Simulation summary

LiAgBa2F6 in Fm-3m; SevenNet-l3i5 (machine-learned potential) (remark: doubtful: the cell and its end members may not have kept one structure); LiBaF3–AgBaF3 mixing energy (Pm-3m endmembers as reference): -33.81 meV atom⁻¹